According to HISS, a missing O atom in monoclinic hafnium(IV) oxide in P21/c (on the O site with 4 Hf neighbours at a mean 2.20 Å, net spin 1 μB at charge -1 and 2 μB at charge -2) (remark: the spin is unsure; from an extrapolated curve; such values missed their lab check) has a Franck–Condon relaxation energy in charge state -2 after a vertical transition from charge state -1 of 0.69 eV and a S (q = -2, from the q = -1 geometry) of 18.

At the r2SCAN+rVV10//rev-vdW-DF2 level, the reaction Rh(EtCp)(CO)2(g) → Rh(s) + 23/4 C(s) + CO2(g) + 9/4 CH4(g) (remark: this method missed its lab check, putting depositions too far uphill) shows a reaction energy without zero-point or thermal corrections of -3.70 eV, a ΔG at 200 °C with each gas at 1 bar of -4.86 eV, a ΔG at 300 °C with each gas at 1 bar of -5.08 eV and a ΔG at 400 °C with each gas at 1 bar of -5.29 eV.

At the HISS level, interstitial Cl in amorphous In-Ga-Zn oxide (In:Ga:Zn = 5:1:6) (at a site where it rests at charge -1 as a chloride ion, with Cl bonded to Ga at 2.56 Å, Zn at 2.61 Å, Zn at 2.75 Å, In at 2.87 Å, In at 2.97 Å, Fermi level at the conduction band minimum, against ½Cl2) (remark: a learned potential made the glass; not checked against measurements; one site in one model) shows a formation energy in charge state -1 of -1.21 eV.

According to ωB97M-V//ωB97X-D3(BJ), the gas-phase dissociative electron attachment e⁻ + GaMe(hfac) → Ga(hfac)⁻ + CH3 (hfac: hexafluoroacetylacetonato) (remark: not checked against measurements) has a thermochemical threshold E_th(0 K) of -0.45 eV.

According to DFT-PBEsol, orthorhombic HfO2 (Pca21, No. 29) with 6.25% of its cations replaced by Sr, one (001) cation plane being filled before the adjacent one is started, and 3.12% of its O sites left vacant to balance the charge (stress-free, Hf30Sr2O62 cell, single domain, axis 1 the long one and 3 along the polarization as counted from fluorite) (remark: not checked against measurements) has a second-order elastic constant C44 of 79 GPa, a second-order elastic constant C55 of 72 GPa and a second-order elastic constant C66 of 105 GPa.

At the transition-state theory on HSE06-D3(BJ)//r2SCAN+rVV10 level, the reaction O-H* + SiHCl3 → O-SiCl3* + H2 (first ligand exchange) on hydroxylated α-cristobalite SiO2(101) (single silanols, 4.9 OH/nm²) (1.63 nm² cell) (remark: r2SCAN+rVV10 missed its lab check on barriers) shows a common logarithm of the rate coefficient in s⁻¹ for reaction from the adsorbed state at T = 300 °C of -0.9 and a common logarithm of the rate coefficient in s⁻¹ for reaction from the adsorbed state at T = 400 °C of 1.0.

According to PBE0-D3(BJ), the gas-phase reaction Sn(OMe)4 → SnH(OMe)3 + HCHO (remark: not checked against measurements) has a ΔH‡ (298 K), one step of 199.0 kJ mol⁻¹ and a S_TS − S_reactants at 298 K and 1 bar, single step of -15 J/(mol K).

According to harmonic transition-state theory on r2SCAN+rVV10//rev-vdW-DF2, the surface reaction cyclo[C(CC)CCCHCHCH](ads) → cyclo[CCCCHCHCH](ads) + C2(ads) on Ru(10-15) (remark: the same calculation in rev-vdW-DF2 missed its lab check on barriers) has a log10 of the forward rate coefficient in s⁻¹ at 200 °C of -1.4, a log10 of the forward rate coefficient in s⁻¹ at 300 °C of 1.2, a log10 of the forward rate coefficient in s⁻¹ at 400 °C of 3.1 and a log10 of the reverse rate constant in s⁻¹ at 300 °C, per site at unit coverages of 0.4.

At the HSE06 on r2SCAN+rVV10 geometries level, a stack of α-In2Se3-type In2S3 (fourfold side up), α-In2Se3-type In2S3 (fourfold side up) and α-In2Se3-type In2S3 (fourfold side down) (bottom to top) in AcBbA BaCcB CaAbC stacking (sites lettered from the bottom, anions in capitals) (remark: not checked against measurements; rough, as the gap is nearly or fully closed) shows a layer 2 character of the conduction-band minimum (bottom layer = 1) of 45 % and a layer 3 character of the conduction-band minimum (bottom layer = 1) of 54 %.

At the rev-vdW-DF2 level, CH3CCC(CH3)O* dissociation to CH3CCCCH3* + O* on the RhAl(110) surface exposing both Al and Rh (remark: not checked against measurements) shows a ΔE of reaction with adsorbates at infinite separation of 0.17 eV.

According to HSE06 on r2SCAN geometries, an O atom (bonded to 2 In and 2 Ga at 1.84 to 2.64 Å) in amorphous In-Ga-O with In:Ga = 1:5 (defect-free, quenched sample 2) (remark: such values missed their lab check; a learned potential made the glass; the sign means little, as η is near 1) has a ¹⁷O quadrupolar coupling constant C_Q of -3.07 MHz.

At the PBEsol ΔSCF on r2SCAN geometries level, an O atom (bonded to 1 Al at 1.89 Å, 2 Hf at 2.07 to 2.16 Å and 1 Ti at 2.22 Å; bonded to the added Al; 2.1 Å into the amorphous HfO2 from the electrode's outer plane) at Al on N's site (2.3 Å into the amorphous HfO2 from the electrode's outer plane) in a stack of amorphous HfO2 and amorphous SiO2 between TiN(001) electrodes with 1.7 more O per nm² (remark: atoms' shifts narrowly missed their lab check; one small model of the interface; includes a wider rearrangement of the stack; atoms move off their sites; the oxide's binding energies are probably too high) shows an O 1s CEBE (zero at E_F, scale calibrated to one measured line) of 531.85 eV.